First-principles data

cubic HfAl<sub>2</sub> (space group Fd-3m, #227), Au atom occupying an Al lattice site, 25% Au-doped / rSCAN / near-Fermi-level density of states (DOS, window half-width ≈ 0.4 eV) 0.588 states/eV per atom
NiSi<sub>2</sub>, thin film exposing the (111) face, approximately 12 Å thick, with V on the outermost Si sites / DFT (PBEsol) / vacuum work function 3.96 eV
orthorhombic TiIrSi<sub>2</sub> (100) (space group Pmn2<sub>1</sub>, #31), d<sub>slab</sub> = 3.9 Å / PW91 / near-Fermi-level density of states (DOS, window half-width ≈ 0.2 eV) 0.962 states/eV per atom
hexagonal Hf<sub>3</sub>Rh<sub>3</sub>SiGe<sub>2</sub> (space group P-6, #174) / r2SCAN meta-GGA / atomic volume 16.2 Å³ per atom
orthorhombic ordered Sn<sub>0.5</sub>Si<sub>0.5</sub>O<sub>2</sub> (space group C222<sub>1</sub>, #20) / SevenNet-0 (machine-learned potential) / bulk modulus B 8 GPa
monoclinic Fe<sub>4</sub>Ni (100) (space group C2/m, #12), d<sub>slab</sub> = 5.7 Å / DFT (PBEsol) / vacuum work function 4.21 eV
Ta3Sn (space group Pm-3n) / DFT (PBE) / density ρ 14.57 g/cm^3 / nearest-neighbor distance averaged over all atoms 2.740 Å / lattice constant a 5.323 Å / average bond length from Sn to its 12 closest atoms 2.976 Å; vs measured: a = 5.277 Å (A15)
GeSi5 (space group Imm2), (010) surface, 5.8 Å film, hydrogen-capped / DFT (PBE) / VBM depth below vacuum 4.66 eV
monoclinic ordered In<sub>0.5</sub>Ga<sub>0.5</sub>Se (space group Cm, #8) / PBE+D3(BJ) / formation energy per atom -0.51 eV/atom
tetragonal RbCuTe (100) (space group P4/nmm, #129), d<sub>slab</sub> = 11.8 Å / HSEsol / VBM depth below vacuum 3.52 eV
orthorhombic HfMoSi (001) (space group Pnma, #62), d<sub>slab</sub> = 16.3 Å / DFT (PBEsol) / specific surface energy 2.66 J m⁻²
In2Ga3AlN6 (space group P3m1), Pb substituting for In (site 2 of 2), 1 in 8 / HSEsol (remark: doubtful) / total spin moment m<sub>s</sub> of the cell 0.500 μ_B / highest spin moment of any atom 0.143 μ_B